First-principles data

## V4Co4SiGe3 (P-43m)
PBEsol results
CBM effective mass: 0.38 m_0

## tetragonal zirconium orthogermanate (P4/nbm)
r2SCAN results
CBM effective mass: 1.20 m_0